Calculated properties

Task: estimate the r2SCAN+U result for layered LiCrO2 (space group R-3m, no. 166) (at 600 K).
Answer: frequency below which heat is carried (50%) 173 cm-1 and frequency below which heat is carried (90%) 479 cm-1

Q: What does r2SCAN+SOC give for p-type carriers in AgSCN (space group C2/c, no. 15)?
A: The Seebeck coefficient at 300 K (doping 1e+18 per cm³) is 576 μV/K, the Seebeck coefficient at 300 K (doping 1e+19 per cm³) is 378 μV/K, the Seebeck coefficient at 300 K (doping 1e+20 per cm³) is 188 μV/K and the Seebeck coefficient at 300 K (doping 1e+21 per cm³) is 53 μV/K.

Task: estimate the HSE06 result for Sn3(BF4)F5 (space group P21/c).
Answer: electronic permittivity 2.80, refractive index 1.67, birefringence 0.020, reflectance below the gap 0.063 and electronic polarisability 17.5 Å³ per formula unit

Task: estimate the r2SCAN result for titanium nickel bismuth antimonide (Ti3Ni4Bi2Sb2) (space group I-42m, no. 121).
Answer: highest phonon frequency 290 cm-1, highest longitudinal phonon frequency at gamma 290 cm-1, mean phonon frequency 184 cm-1, Debye temperature of the mean phonon frequency 353 K, widest phonon gap 15 cm-1 and zero point energy 34.2 meV/atom